| compound | symmetry | system | method | remark | result |
|---|---|---|---|---|---|
| tetragonal Sr<sub>2</sub>NbRuO<sub>6</sub> | No. 127 | - | r2SCAN | - | D(E) averaged from about 0.4 eV below to about 0.4 eV above E<sub>F</sub> 0.207 states/eV per atom; degree of spin polarisation around E<sub>F</sub> -73.35 %; largest atomic spin magnetic moment 0.920 Bohr magnetons |
| TaW3Mo2N6 | P3m1 | +1.6% biaxial strain in the (0001) plane | LDA | - | D(E) averaged from about 0.4 eV below to about 0.4 eV above E<sub>F</sub> 0.521 states/eV per atom |
| TiMo3Se4Te4 | P3m1 | -1% biaxial strain in the (0001) plane | PBE+D3(BJ) | - | D(E) averaged from about 0.4 eV below to about 0.4 eV above E<sub>F</sub> 0.334 states/eV per atom; energy relative to the unstrained structure 2.556 meV per atom; average in-plane stress (tensile positive) -1.662 GPa |
| monoclinic TaMo<sub>3</sub>S<sub>6</sub>Se<sub>2</sub> | No. 6 | -1% isotropic strain within the (001) plane | optB88-vdW | doubtful | D(E) averaged from about 0.4 eV below to about 0.4 eV above E<sub>F</sub> 0.258 states/eV per atom |